{"compound": "manganese germanide (Mn12Ge5)", "space_group": "R32, no. 155", "method": "BEEF-vdW", "remark": "doubtful: it includes the strain energy of another functional's geometry", "formation energy per atom [eV per atom]": -0.04}
{"compound": "Ag-Cu compound Ag5Cu3", "space_group": "I4mm, no. 107", "method": "DFT (PBEsol)", "formation energy per atom [eV per atom]": 0.07}
{"compound": "Ni8ScTi2Zn4Zr", "space_group": "I4/mmm, no. 139", "method": "PET-OMat-S (machine-learned potential)", "formation energy per atom [eV per atom]": -0.41}
{"compound": "lanthanum nickel vanadium oxide (La2NiVO6)", "space_group": "R-3, no. 148", "method": "r2SCAN+rVV10", "remark": "not the ground state; doubtful: it includes the strain energy of another functional's geometry", "formation energy per atom [eV per atom]": -3.05}
{"compound": "Ag-In compound Ag8In", "space_group": "I4/mmm, no. 139", "method": "BLYP", "remark": "doubtful: it includes the strain energy of another functional's geometry", "formation energy per atom [eV per atom]": 0.06}
{"compound": "MgCo2AsP", "space_group": "Cm", "method": "HSE06 hybrid DFT", "remark": "doubtful: it includes the strain energy of another functional's geometry", "formation energy per atom [eV per atom]": -0.24}
{"compound": "cobalt iridium fluoride (CoIrF6)", "space_group": "P-3, no. 147", "method": "GAM", "remark": "doubtful: it includes the strain energy of another functional's geometry", "formation energy per atom [eV per atom]": -1.57}
{"compound": "Sr-Ca-Mg compound SrCa3Mg4", "space_group": "P4/mmm, no. 123", "method": "PET-OMat-S (machine-learned potential)", "formation energy per atom [eV per atom]": -0.06}
{"compound": "La-Y-Ni-Zn compound LaY2Ni4Zn2", "space_group": "C2/m, no. 12", "method": "MS1", "remark": "doubtful: it includes the strain energy of another functional's geometry", "formation energy per atom [eV per atom]": -0.40}
{"compound": "La-Au compound LaAu5", "space_group": "P6/mmm, no. 191", "method": "HSE06 hybrid DFT", "formation energy per atom [eV per atom]": -0.47}
{"compound": "W-Ru-Ni compound W3Ru2Ni", "space_group": "P4/mmm, no. 123", "method": "HSE06 hybrid DFT", "formation energy per atom [eV per atom]": 0.15}
{"compound": "FeCo2Ni2Pt", "space_group": "Amm2", "system": "Amm2 order with 50% unlike pairs", "method": "DFT (PBEsol)", "formation energy per atom [eV per atom]": -0.06}
{"compound": "zirconium selenide (Zr5Se4)", "space_group": "I4/m, no. 87", "method": "DFT (PBEsol)", "formation energy per atom [eV per atom]": -1.23}
{"compound": "SeTeZn2", "space_group": "Cm, no. 8", "method": "PET-OMat-S (machine-learned potential)", "formation energy per atom [eV per atom]": -0.56}
{"compound": "strontium lutetium bismuth oxide (Sr2LuBiO6)", "space_group": "C2/m, no. 12", "method": "WC", "remark": "doubtful: it includes the strain energy of another functional's geometry", "formation energy per atom [eV per atom]": -2.55}
{"compound": "Ti-Ta-Ni-Pt compound TiTa5NiPt", "space_group": "Pmm2, no. 25", "method": "r2SCAN+rVV10", "remark": "doubtful: it includes the strain energy of another functional's geometry", "formation energy per atom [eV per atom]": -0.31}
{"compound": "Ag3NbSeTe3", "space_group": "Ima2", "system": "Cm order with 42% unlike pairs", "method": "r2SCAN meta-GGA", "formation energy per atom [eV per atom]": -0.36}
{"compound": "hafnium aluminum gallium nitride (Hf6AlGaN2)", "space_group": "Amm2, no. 38", "method": "r2SCAN meta-GGA", "formation energy per atom [eV per atom]": -1.13}
{"compound": "Ir-Rh-Pt-Al compound Ir3Rh3Pt2Al8", "space_group": "C2/m, no. 12", "method": "LDA+SOC", "remark": "doubtful: it includes the strain energy of another functional's geometry", "formation energy per atom [eV per atom]": -0.98}
{"compound": "MgMn3SeTe3", "space_group": "Amm2, no. 38", "method": "HSE06 hybrid DFT", "remark": "not the ground state", "formation energy per atom [eV per atom]": -0.86}
{"compound": "cesium nickel chloride (Cs2NiCl5)", "space_group": "P4/mmm, no. 123", "method": "HSE06 hybrid DFT", "formation energy per atom [eV per atom]": -1.50}
{"compound": "gallium aluminum sulfide (GaAlS3)", "space_group": "Cmc21, no. 36", "method": "rev-vdW-DF2", "formation energy per atom [eV per atom]": -1.01}
{"compound": "AgBrGa2S3", "space_group": "Cm, no. 8", "method": "r2SCAN meta-GGA", "formation energy per atom [eV per atom]": -0.76}
{"compound": "V-Cr compound VCr", "space_group": "Imma, no. 74", "method": "DFT-LDA", "formation energy per atom [eV per atom]": -0.09}
{"compound": "Nb2P7SiTa2", "space_group": "P1, no. 1", "method": "PET-OMat-S (machine-learned potential)", "formation energy per atom [eV per atom]": -0.57}
{"compound": "Zr-In-Bi compound Zr6InBi", "space_group": "Pm-3, no. 200", "method": "AM05", "remark": "doubtful: it includes the strain energy of another functional's geometry", "formation energy per atom [eV per atom]": -0.26}
{"compound": "CaF2I2Rb2", "space_group": "I4/mmm, no. 139", "method": "r2SCAN meta-GGA", "formation energy per atom [eV per atom]": -2.71}
{"compound": "Nb2P3", "space_group": "C2/m", "method": "HSE06 hybrid DFT", "formation energy per atom [eV per atom]": -0.70}
{"compound": "SnAsSe2", "space_group": "P21/m", "method": "DFT (PBEsol)", "formation energy per atom [eV per atom]": -0.19}
{"compound": "barium bismuth scandium sulfide (BaBi2Sc2S7)", "space_group": "R32, no. 155", "method": "HSE06 hybrid DFT", "formation energy per atom [eV per atom]": -1.23}
{"compound": "barium strontium oxide (Ba2SrO3)", "space_group": "C2/m, no. 12", "system": "C2/m configuration", "method": "SevenNet-0 (machine-learned potential)", "formation energy per atom [eV per atom]": -2.61}
{"compound": "BiGa5P2Sb2", "space_group": "R3m, no. 160", "method": "DFT (PBEsol)", "formation energy per atom [eV per atom]": -0.11}